Calculated properties

| compound | symmetry | case | theory | remark | result |
|---|---|---|---|---|---|
| a perfect crystal of WC-type TaN | - | pulled normal to (0001) at 0 K with the lateral lattice held and no shear, in its smallest cell, which allows no slip, tension positive | RPBE | - | normal component of stress at 18% extension 83.7 GPa; normal component of stress at 21% extension 90.1 GPa; normal component of stress at 24% extension 95.0 GPa; normal component of stress at 27% extension 98.5 GPa; normal component of stress at 30% extension 100.6 GPa; normal component of stress at 33% extension 100.7 GPa |
| diffusion of N along the Σ3 (111) symmetric tilt grain boundary with a [1-10] tilt axis in bcc Ta | - | - | PBEsol | the same calculation in r2SCAN missed its lab check | segregation energy referenced to the solute's lowest-energy site in bulk Ta (negative values favor segregation) -0.68 eV |
| c-indium sesquioxide | - | $\mathrm{W_{In}}$-$\mathrm{O_{i}}$ pair, in its lowest form at each charge | DD-r2SCAN | not checked against measurements | charge-state +1 relaxation volume, Fermi level pinned to the valence band edge 1.4 Å³; relaxation volume in charge state +1 with the Fermi level at the conduction band minimum 7.1 Å³; min. slope of formation energy vs. (001) biaxial tensile strain across orientational variants of the defect, q = +1, E$_{F}$ = VBM -39 meV/%; biaxial strain coefficient of the defect formation energy ((001) plane, tensile positive), highest value over all orientations, charge state +1, Fermi energy at the valence-band edge -2 meV/%; strain derivative of the defect formation energy for uniaxial stress along [110] (tensile strain positive), charge state +1, E$_{F}$ at the VBM, minimum over defect orientations -41 meV/%; maximum strain derivative of the defect formation energy over orientations, uniaxial tension along [110], charge state +1, Fermi level at the VBM 40 meV/% |
| InF$_{3}$(01-12) slab | - | ligand transfer F* + AlCl3 → Cl* + AlFCl2, which hands Cl to a top In atom (originally bonded to 6 F), 1.17 nm² cell | ωB97M-V//r2SCAN+rVV10 | r2SCAN+rVV10 missed its lab check on barriers; a higher saddle may lie on the way; a lower path may exist; a more strongly bound state lies off this path | overall activation energy with desorption included, taken as the largest climb from any state to a later one 1.86 eV |
| gas-phase protolysis Pt(CH3)3Cp + HCOOH → Pt(HCOO)(CH3)3 + CpH | - | - | ωB97X-D3(BJ) | - | r_Pt–O (new bond in product 1) 2.23 Å; Mayer bond index for the Pt-O bond formed in the first product 0.62; first product's Hirshfeld charge on platinum 0.57 e; new H–C bond length in the second product 1.11 Å; H–C Mayer bond order in the second product (new bond) 0.92 |
| gas-phase abstraction MoH2(EtCp)2 + H → MoH2(cyclo[C(CHCH3)CHCHCHCH])(EtCp) + H2 | - | - | r2SCAN-D4//ωB97X-D3(BJ) | the same calculation in ωB97M-V missed its lab check on transition metals' reaction enthalpies | Δ$_{r}$H(298 K) -82.5 kJ/mol |
| non-crystalline In–Ga–Zn oxide with [In]:[Ga]:[Zn] = 1:3:6 | - | Zn atom (bonded to 4 O; 3.94 Å from the defect) at an O vacancy (charge 0; the missing O was bonded to 1 Ga and 2 Zn; nearest metals Zn at 1.3 Å, Ga at 1.6 Å, Ga at 2.8 Å, Zn at 2.9 Å and Zn at 3.4 Å) | LAK on r2SCAN geometries | such values missed their lab check; a learned potential made the glass | ⁶⁷Zn quadrupolar coupling constant C_Q -23.8 MHz |
| atomic N on Me-amd/Ru(0001) (3.1 Me-amd per nm²) | - | 1.59 nm² cell, Me-amd: N,N'-dimethylacetamidinate | optB88-vdW//rev-vdW-DF2 | the same calculation in rev-vdW-DF2 missed its lab check on clean surfaces | ΔE$_{form}$ (ref. NH$_{3}$(g) and H$_{2}$(g)) -0.28 eV |
| interstitial Ir in amorphous Ta$_{3}$N$_{5}$ | - | charge +1, mean over cells' lowest sites | r2SCAN | a learned potential made the glass | Bader charge on the Ir atom 0.54 e; net spin moment 0.0 Bohr magnetons |
| Al(C2H5)2 adsorbed on Al-terminated NiAl(100) | - | - | rev-vdW-DF2 | this method missed its lab check | E$_{f}$ [reference phases: Al(s), CH$_{4}$(g), H$_{2}$(g)] 1.42 eV |
| CHF3 adsorbed on GaN(0001), with OH on three in four of the top Ga atoms and H2O on the rest | - | coverage 0.95 per nm², intact | rev-vdW-DF2//r2SCAN+rVV10 | not checked against measurements; the slab has an unscreened polarization field; the surface is metastable, as it has a lower form | E$_{ads}$ (negative for stable adsorption) -0.24 eV |
| C | Fd-3m | N on C's site next to S on C's site, charge 0, spin 1/2, about Cs symmetry, nucleus: N with 3 C at 1.44 to 1.45 Å, part of the defect, 2.13 Å from the atom with the most spin | r2SCAN on HSE06 geometries | this charge is never the stable one; in a test radical the isotropic part was over 25% off the all-electron value | isotropic hyperfine parameter A$_{iso}$ of ¹⁴N 0.91 MHz; dipolar hyperfine coupling T of ¹⁴N (A∥ = A$_{iso}$ + 2T) 0.54 MHz |
| beta-gallia | C2/m | $\mathrm{Be_{Ga}}$-$\mathrm{Ca_{Ga}}$ pair, charge -1, spin 1/2, on the Ga site with 4 O at a mean 1.84 Å and the Ga site with 6 O at a mean 2.00 Å, about C1 symmetry, nucleus: O with 3 Ga at 1.84 to 1.95 Å, 2.76 Å from the atom with the most spin | r2SCAN on HSE06 geometries | in a test radical the isotropic part was over 25% off the all-electron value | ¹⁷O isotropic hyperfine coupling constant -2.72 MHz; axial component of the ¹⁷O hyperfine tensor, (A∥ − A$_{iso}$)/2 -3.83 MHz |
| zinc blende gallium(III) arsenide | - | $\mathrm{C_{As}}$-$\mathrm{Va_{As}}$ pair, charge -1, spin 1/2, about C1 symmetry, nucleus: Ga with 3 As at 2.50 to 2.65 Å and 1 Ga at 2.84 Å, 3.51 Å from the atom with the most spin | HSE06 | this charge is never the stable one; the isotropic part lacks core polarization | principal value of A(⁶⁹Ga) closest to zero 191 MHz; ⁶⁹Ga A-tensor eigenvalue of intermediate magnitude 200 MHz; largest-magnitude principal value of the ⁶⁹Ga hyperfine tensor 223 MHz |
| initially bare α-Al2O3(1-102), after replacing 12.3 O per nm² by S | - | reaction O(surface) + 1/2 S2(g) → S(surface) + 1/2 O2(g), 1.22 nm² cell | HSE06//r2SCAN+rVV10 | not checked against measurements; a rebuilt layer, which a real surface needn't reach | average ΔE of reaction over the coverage range from zero to the present coverage 2.39 eV |
| reaction Ti(N(CH3)2)2Cl2* → Ti(N(CH3)2)2Cl* + Cl* on Al-terminated γ-TiAl(110) precovered with 7.3 CH3 per nm² | - | 1.37 nm² cell | harmonic transition-state theory on r2SCAN+rVV10//rev-vdW-DF2 | the same calculation in rev-vdW-DF2 missed its lab check on clean surfaces' barriers; the surface itself rearranges; the layer rearranges into a lower form than its reference; an adsorbed state may be short-lived; the barrier may be far too high, as the path may not begin at the reactant's lowest pose; counts from the reactant's rearranged layer; the slab's lower magnetic state isn't used; may be too fast, as any rise to the separated fragments isn't counted | log₁₀ of the forward rate constant k$_{f}$ (s⁻¹) at 200 °C 6.2; log₁₀ of the forward rate constant k$_{f}$ (s⁻¹) at 300 °C 7.1; log₁₀ of the forward rate constant k$_{f}$ (s⁻¹) at 400 °C 7.8 |
| bare m-HfO$_{2}$(-111) surface | - | one impact of a neutral 25 eV Kr atom, incident along the normal, aimed at a point 0.1 Å from the highest Hf atom, on a line that passes 1.69 Å from O at the top and 0.10 Å from Hf 0.9 Å below the top, slab at 0 K, depths below the host's highest atom, negative above it | r2SCAN molecular dynamics | the total energy wasn't well conserved; one trajectory, not a mean | instantaneous slab kinetic energy (t = 58.7 fs) 15.36 eV; instantaneous slab kinetic energy (t = 76.7 fs) 12.60 eV; instantaneous slab kinetic energy (t = 94.4 fs) 8.59 eV; instantaneous slab kinetic energy (t = 112.7 fs) 6.82 eV; instantaneous slab kinetic energy (t = 155.2 fs) 5.56 eV; instantaneous slab kinetic energy (t = 615.7 fs) 5.22 eV |
| C1 (CaF2-type) CoSi$_{2}$ with Ta substituted on Co sites at the Σ11 (113)[1-10] symmetric tilt grain boundary | - | one solute atom per 0.94 nm² | PBEsol | not checked against measurements | segregation energy from its most stable form, off the lattice sites beside an empty Co site, in bulk CoSi2 (negative if bound) (most stable site) -1.50 eV |
| atomic H adsorbed on Co/Si-terminated CoSi(100) precovered with 5.1 P per nm² | - | 1.56 nm² cell | r2SCAN+rVV10//rev-vdW-DF2 | the same calculation in rev-vdW-DF2 missed its lab check on clean surfaces; the slab's lower magnetic state isn't used; the clean surface's cell may differ in width | change in adsorption energy relative to the clean surface (positive = weaker binding) 0.00 eV |
| single Te atom adsorbed on a suspended 2H-WSe$_{2}$ monolayer | - | - | rev-vdW-DF2 | not checked against measurements | E$_{form}$ of the neutral state, Te-rich limit (μ_Te = bulk Te) 1.60 eV |
| outward diffusion of P at the Si/Ti-terminated TiSi(210) surface | - | axes b < c < a, 1.0 P atoms/nm², from its most stable site up to 2.15 Å deep to that on the surface | rev-vdW-DF2 | not checked against measurements; metastable, as a structure with a displaced host atom lies over 1 eV lower; a lower route may have been missed; the saddle leads to a state with a displaced host atom; not the effective barrier, as the route passes a lower minimum that would trap the atom | E$_{TS}$ − E$_{IS}$ without zero-point energy 0.16 eV |
| gaseous Ni(CO)2(NMe3) | - | name: dicarbonyl(trimethylamine)nickel | G0W0@ωB97X-D3(BJ)//ωB97X-D3(BJ) | not checked against measurements | binding energy of occupied level 13, counted from the highest, with levels of like energy grouped 16.7 eV; binding energy of occupied level 14, counted from the highest, with levels of like energy grouped 17.1 eV; binding energy of occupied level 15, counted from the highest, with levels of like energy grouped 18.0 eV; binding energy of occupied level 16, counted from the highest, with levels of like energy grouped 18.2 eV; binding energy of occupied level 17, counted from the highest, with levels of like energy grouped 20.6 eV; binding energy of occupied level 18, counted from the highest, with levels of like energy grouped 23.7 eV |
| cluster-model (Si10, H-capped, (100)-like) edge SiH$_{2}$-Si bond under oxidation by H$_{2}$O$_{2}$ with HF in aqueous solution | - | 3 further explicit waters, etchant at 1 mol/L, its parts already together, one-step oxidation | r2SCAN-D4/SMD//B3LYP-D4 | this method missed its lab check | ΔG‡(25 °C, largest rise from reactants or any earlier minimum) 82.9 kJ/mol; log10(k$_{Eyring}$/s⁻¹) per bond at 25 °C with 1 mol/L pre-associated etchant -1.7 |
| CH$_{3}$CH$_{2}$OH* → CH$_{3}$CHOH* + H* on ethylbenzene-precovered Mo(110) (1.7 molecules/nm²) | - | 1.75 nm² cell, PhEt: ethylbenzene | RPBE//rev-vdW-DF2 | the search may have missed a lower arrangement of the layer; the reactant is unbound in this method, so this means little | barrier height from the adsorbed reactant to the transition state 1.11 eV |